First-principles data

| formula | case | method | remark | C_Q (e²qQ/h) of ¹⁷O [MHz] | ηQ |
|---|---|---|---|---|---|
| melt-quenched amorphous InGaZnO₄ (quench rate 270 K/ps) | O atom (bonded to 1 In, 1 Ga and 1 Zn at 1.89 to 2.05 Å), defect-free, quenched sample 4 | r²SCAN | such values missed their lab check; a learned potential made the glass | -4.16 | 0.87 |